Calculated properties

crystal, space group, system, functional, remark, result
3C-SiC, F-43m, "Sn(C), zero net charge", HSE06 (partly with r2SCAN force constants) + T-matrix and Boltzmann transport, the same calculation in r2SCAN missed its lab check; may not be converged in the phonon mesh, "κph (T = 300 K, n_def = 1 × 10¹⁷ cm⁻³) 535 W/m-K; kL (300 K, defect conc. 1e18 cm⁻³) 500 W/m-K; kL (300 K, defect conc. 1e19 cm⁻³) 385 W/m-K; κ_latt(300 K) at a defect concentration of 1×10²⁰ cm⁻³ 182 W/m-K"
β-Si3N4, -, "B(i), defect charge +1, conc. 1E20 cm-3, w/o free-carrier scattering, directional avg.", r2SCAN + T-matrix and Boltzmann transport, this method missed its lab check on dopants that give free carriers; the defect's scattering is probably a little low; this method makes the pure crystal's conductivity far too high, "κL (300 K, boundary MFP 20 nm) 18.6 W/m-K; κL (300 K, boundary MFP 100 nm) 37.7 W/m-K; κL (300 K, boundary MFP 1000 nm) 69.9 W/m-K"
zinc blende GeSi, F-43m, "Bi(Ge), ordered structure, +1 charge state, electron-phonon scattering neglected", PBEsol (partly with r2SCAN force constants) + T-matrix and Boltzmann transport, "the same calculation in r2SCAN missed its lab check on dopants that give free carriers; the real, disordered material conducts heat much less well", "κph (T = 300 K, n_def = 1 × 10¹⁷ cm⁻³) 107 W/m-K; kL (300 K, defect conc. 1e18 cm⁻³) 97.7 W/m-K; kL (300 K, defect conc. 1e19 cm⁻³) 75.1 W/m-K; κ_latt(300 K) at a defect concentration of 1×10²⁰ cm⁻³ 40.4 W/m-K; 300 K lattice thermal conductivity at a defect density of 1E21 cm-3 14.4 W/m-K"
AlN, -, "K(Al), defect charge -2, conc. 1E20 cm-3, w/o free-carrier scattering, directional avg.", PBEsol (partly with r2SCAN force constants) + T-matrix and Boltzmann transport, the same calculation in r2SCAN missed its lab check on dopants that give free carriers; the defect's scattering is probably a little low, "κL (300 K, boundary MFP 20 nm) 25.5 W/m-K; κL (300 K, boundary MFP 100 nm) 48.5 W/m-K; κL (300 K, boundary MFP 1000 nm) 72.4 W/m-K"
cubic BN, -, "S(N), charge state +1, free-carrier scattering neglected, defect concentration 1 × 10²⁰ cm⁻³", PBEsol (partly with r2SCAN force constants) + T-matrix and Boltzmann transport, the same calculation in r2SCAN missed its lab check on dopants that give free carriers, κ_lat at room temperature with the defects modeled as pure mass disorder 556 W/m-K
α-Al2O3, R-3c, "Sc(Al), defect charge q = 0, n_def = 1 × 10^20 cm^-3, orientation-averaged", PBEsol (partly with r2SCAN force constants) + T-matrix and Boltzmann transport, the same calculation in r2SCAN missed its lab check, "κL (300 K, boundary MFP 20 nm) 11.5 W/m-K; κL (300 K, boundary MFP 100 nm) 18.6 W/m-K; κL (300 K, boundary MFP 1000 nm) 27.1 W/m-K"
ZnInGaO4, R3m, "Sb(Zn), orientationally averaged, ordered configuration, 1×10²⁰ cm⁻³ defects in the +3 charge state, without scattering by free carriers", PBEsol (partly with r2SCAN force constants) + T-matrix and Boltzmann transport, "the same calculation in r2SCAN missed its lab check on dopants that give free carriers; the real, disordered material conducts heat much less well", κ_lat at room temperature with the defects modeled as pure mass disorder 20.9 W/m-K
Si, -, "Ag(i), charge state +1, free-carrier scattering neglected, defect concentration 1 × 10²⁰ cm⁻³", HSE06 (partly with r2SCAN force constants) + T-matrix and Boltzmann transport, the same calculation in r2SCAN missed its lab check on dopants that give free carriers, lattice thermal conductivity at room temperature with defect scattering from force-constant changes only (defect mass neglected) 126 W/m-K
C, Fd-3m, "Si(C), zero net charge", HSE06 (partly with r2SCAN force constants) + T-matrix and Boltzmann transport, the same calculation in r2SCAN missed its lab check, "κph (T = 300 K, n_def = 1 × 10¹⁷ cm⁻³) 2600 W/m-K; kL (300 K, defect conc. 1e18 cm⁻³) 2500 W/m-K; kL (300 K, defect conc. 1e19 cm⁻³) 1950 W/m-K; κ_latt(300 K) at a defect concentration of 1×10²⁰ cm⁻³ 1030 W/m-K; 300 K lattice thermal conductivity at a defect density of 1E21 cm-3 435 W/m-K"
β-Ga2O3, C2/m, "Sc(Ga), octahedral Ga site, neutral charge state, defect concentration 1 × 10²⁰ cm⁻³, directionally averaged", PBEsol (partly with r2SCAN force constants) + T-matrix and Boltzmann transport, the same calculation in r2SCAN missed its lab check, κ_lat at room temperature with the defects modeled as pure mass disorder 16.8 W/m-K; lattice thermal conductivity κL at room temperature including only the force-constant perturbation of the defect 16.4 W/m-K
GaAs, -, "Mo(Ga), charge state +1, 2 unpaired electrons, free-carrier scattering neglected, defect concentration 1 × 10²⁰ cm⁻³", PBEsol (partly with r2SCAN force constants) + T-matrix and Boltzmann transport, "the same calculation in r2SCAN missed its lab check on dopants that give free carriers; the defect's scattering is probably a little low; leaves out scattering by the defect's spin or reorientation; from a small supercell, whose images affect the defect strongly", lattice thermal conductivity κL at room temperature including only the force-constant perturbation of the defect 26.4 W/m-K
MgO, -, "Er(Mg), charge state +1, free-carrier scattering neglected, defect concentration 1 × 10²⁰ cm⁻³", r2SCAN + T-matrix and Boltzmann transport, this method missed its lab check on dopants that give free carriers, κ_lat at room temperature with the defects modeled as pure mass disorder 42.2 W/m-K
cubic In2O3, -, "Cu(i), charge state +1, free-carrier scattering neglected, defect concentration 1 × 10²⁰ cm⁻³", HSE06 (partly with r2SCAN force constants) + T-matrix and Boltzmann transport, the same calculation in r2SCAN missed its lab check on dopants that give free carriers; the defect's scattering is probably a little low, lattice thermal conductivity at room temperature with defect scattering from force-constant changes only (defect mass neglected) 8.16 W/m-K
Ge, -, "As(i), charge state -1, free-carrier scattering neglected, defect concentration 1 × 10²⁰ cm⁻³", r2SCAN + T-matrix and Boltzmann transport, "this method missed its lab check on dopants that give free carriers; rough, as an atom is too loosely held to be harmonic", "κL (300 K, boundary MFP 20 nm) 5.87 W/m-K; κL (300 K, boundary MFP 100 nm) 10.1 W/m-K; κL (300 K, boundary MFP 1000 nm) 15.3 W/m-K"
rutile SnO2, P4_2/mnm, "Y(Sn), charge state -1, free-carrier scattering neglected, defect concentration 1 × 10²⁰ cm⁻³", HSE06 (partly with r2SCAN force constants) + T-matrix and Boltzmann transport, the same calculation in r2SCAN missed its lab check on dopants that give free carriers; the defect's scattering is probably a little low, phonon thermal conductivity normal to the c-axis at room temperature 35.3 W/m-K; κL ∥ c at room temperature 52.9 W/m-K
AlAs, -, -, PBEsol (partly with r2SCAN force constants) + Boltzmann transport (3- and 4-phonon and isotope scattering), only informally compared with measurements, "κL (300 K, boundary MFP 20 nm) 8.18 W/m-K; κL (300 K, boundary MFP 100 nm) 21.4 W/m-K; κL (300 K, boundary MFP 1000 nm) 47.7 W/m-K"